Calculated properties

beta-ZrSi (Cmcm), In substituting for Zr, 1 in 12; LDA (remark: doubtful: it includes the strain energy of another functional's geometry); substitution energy 4.0 eV
strontium rhodium phosphide (SrRh2P2) (I4/mmm), As substituting for P, 1 in 10; PBEsol; substitution energy 0.4 eV